RhYS in F4̄3m, #216 / HSE06 / calculated Eg^dir 0.301 eV